bare ruthenium(0001) versus amorphous HfO<sub>2</sub>, OH coverage 6.7 nm⁻², initial uptake of dimethylbis(methylcyclopentadienyl)hafnium with no inhibitor, precursor at 10 Pa
functional: transition-state theory on rev-vdW-DF2//r²SCAN+rVV10 (no better than guessing on published processes)
remark: this method missed its lab check on sticking probabilities; first steps on ideal surfaces, not a film's selectivity; one patch of a glass that a learned potential made; this approach missed its lab check on selectivity; uptake on HfO2 is rough; uptake on Ru(0001) may be too high
log10 of the uptake rate on Ru(0001) over that on HfO2 (150 °C): 4.2
log10 of the uptake rate on Ru(0001) over that on HfO2 (250 °C): 4.8
log10 of the uptake rate on Ru(0001) over that on HfO2 (350 °C): 5.1